First-principles data

As1 Bi1 Ga4 In2 P3 Sb1 [C2]
functional: HSE06
energy of mixing from In2Ga4AsP3Sb2 and In2Ga4AsP3Bi2 in the C2 structure: 1.728 meV/atom